Simulation summary

With PBEsol, we obtain for TiSi2O6 in C222 (on the lattice of SnSi2O6) a mean nearest-neighbor separation of 1.655 Å and a mean bond length between the Ti site and its 4 nearest neighbours of 1.816 Å.
Calculations on SnIn in C2/m (on the lattice of AgIn) with PBEsol yield a mean nearest-neighbor separation of 2.851 Å and a mean bond length between the Sn site and its 12 nearest neighbours of 3.079 Å.
With PBE, we obtain for SnSiO4 in Pnc2 (+1.12% shear strain between [001] and [010]) a mean nearest-neighbor separation of 1.770 Å, a shortest Sn nearest-neighbour distance of 2.036 Å and a longest Sn–neighbour distance in the first coordination sphere of 2.137 Å.
Calculations on L12 Ag₃Au in Pm3̄m (on the lattice of Ag3In) with PBEsol yield a mean nearest-neighbor separation of 2.927 Å and a mean bond length between the Au site and its 12 nearest neighbours of 2.927 Å.
Calculations on CCrTi in R3m (on the lattice of TiMoC) with PBE yield a mean nearest-neighbor separation of 2.054 Å and a mean bond length between the Cr site and its 3 nearest neighbours of 2.003 Å.
Calculations on a free-standing 2D crystal of SeTeTi with PBEsol yield a mean nearest-neighbor separation of 2.613 Å, a vertical distance between the top and bottom atoms of 3.382 Å, a cell length a of 3.543 Å and a mean bond length between the Ti site and its 6 nearest neighbours of 2.659 Å.
Calculations on MoNb₂Se₈W in Imm2 (-4.5% biaxial strain in the (010) plane, other dimensions held) with PBE+D3(BJ) yield a mean nearest-neighbor separation of 2.533 Å, a shortest Nb nearest-neighbour distance of 2.553 Å and a longest Nb–neighbour distance in the first coordination sphere of 2.555 Å.
Calculations on a free-standing 2D crystal of HfTe₂ with PBEsol yield a mean nearest-neighbor separation of 2.861 Å, a vertical distance between the top and bottom atoms of 3.575 Å, a cell length a of 3.870 Å and a mean bond length between the Te site and its 3 nearest neighbours of 2.861 Å.
Calculations on Sc3RuC4 in Immm (-3% biaxial strain in the (001) plane, other dimensions held) with PBEsol yield a mean nearest-neighbor separation of 1.843 Å, a shortest C nearest-neighbour distance of 1.413 Å and a longest C–neighbour distance in the first coordination sphere of 1.413 Å.
With PBE+D3(BJ), we obtain for CdO₂Sn in P4mm (on the lattice of MgSnO2) a mean nearest-neighbor separation of 2.194 Å and a mean bond length between the Cd site and its 4 nearest neighbours of 2.239 Å.
Calculations on InN₇Sc₆ in C2/m (+6.75% shear strain between [010] and [100]) with PBE yield a mean nearest-neighbor separation of 2.213 Å, a shortest In nearest-neighbour distance of 2.268 Å and a longest In–neighbour distance in the first coordination sphere of 2.363 Å.
Calculations on ordered Sn₀.₅Ge₀.₅O₂ in Cmmm (+3% uniaxial strain along [001], other dimensions held) with PBEsol yield a mean nearest-neighbor separation of 1.952 Å, a shortest Sn nearest-neighbour distance of 2.060 Å and a longest Sn–neighbour distance in the first coordination sphere of 2.079 Å.
Calculations on O₆Pb₂TiZr in Imm2 (+3% shear strain between [010] and [001]) with PBE yield a mean nearest-neighbor separation of 2.051 Å, a shortest Zr nearest-neighbour distance of 2.009 Å and a longest Zr–neighbour distance in the first coordination sphere of 2.270 Å.
With PBEsol, we obtain for O₈RhSr₄Ta in C2/m (+2.25% shear strain between [100] and [010]) a mean nearest-neighbor separation of 2.112 Å, a shortest Ta nearest-neighbour distance of 1.939 Å and a longest Ta–neighbour distance in the first coordination sphere of 1.992 Å.
Calculations on Fe₃MnNi₁₂ in P4/mmm (+1.6% biaxial strain in the (001) plane, other dimensions held) with PBEsol yield a mean nearest-neighbor separation of 2.480 Å, a shortest Ni nearest-neighbour distance of 2.466 Å and a longest Ni–neighbour distance in the first coordination sphere of 2.519 Å.
With rev-vdW-DF2, we obtain for a free-standing 2D crystal of SeSnTeZn a mean nearest-neighbor separation of 2.615 Å, a vertical distance between the top and bottom atoms of 9.231 Å, a cell length a of 4.243 Å, a cell parameter along the b axis of 4.647 Å and a mean bond length between the Zn site and its 3 nearest neighbours of 2.528 Å.
Calculations on Al₃CuIrNi in Cmcm (on the lattice of CoNiCuAl3) with r²SCAN yield a mean nearest-neighbor separation of 2.419 Å and a mean bond length between the Ir site and its 14 nearest neighbours of 2.686 Å.
Calculations on a free-standing 2D crystal of BaCSSi (on the lattice of PbSiCS) with PBEsol yield a mean nearest-neighbor separation of 2.061 Å, a vertical distance between the top and bottom atoms of 4.259 Å and a mean bond length between the Ba site and its 3 nearest neighbours of 2.469 Å.
With PBE, we obtain for SnSi3 in R-3m (on the lattice of GeSi3) a mean nearest-neighbor separation of 2.335 Å and a mean bond length between the Sn site and its 4 nearest neighbours of 2.470 Å.
Calculations on L21 Co₂GeZn (on the lattice of FeCo2Ge) with PBEsol (remark: doubtful) yield a mean nearest-neighbor separation of 2.446 Å and a mean bond length between the Zn site and its 8 nearest neighbours of 2.446 Å.
Calculations on Hg₂Se₃Te₃Zn₄ in P3m1 (+2.25% shear strain between [11-20] and [0001]) with PBEsol yield a mean nearest-neighbor separation of 2.536 Å, a shortest Zn nearest-neighbour distance of 2.432 Å and a longest Zn–neighbour distance in the first coordination sphere of 2.632 Å.
With PBEsol, we obtain for rhombohedral Br₃CsGe (+2.25% shear strain between [0001] and [11-20]) a mean nearest-neighbor separation of 2.866 Å, a shortest Ge nearest-neighbour distance of 2.599 Å and a longest Ge–neighbour distance in the first coordination sphere of 2.945 Å.
With r²SCAN, we obtain for a sheet of MgSnS2 (+4% uniaxial strain along a shortest lattice vector, other dimensions held) a mean nearest-neighbor separation of 2.495 Å, a vertical distance between the top and bottom atoms of 4.607 Å, a shortest Mg nearest-neighbour distance of 2.353 Å and a longest Mg–neighbour distance in the first coordination sphere of 2.360 Å.
Calculations on NaTl in Fd3̄m (+3% biaxial strain in the (110) plane, other dimensions held) with PBE yield a mean nearest-neighbor separation of 3.357 Å, a shortest Tl nearest-neighbour distance of 3.351 Å and a longest Tl–neighbour distance in the first coordination sphere of 3.439 Å.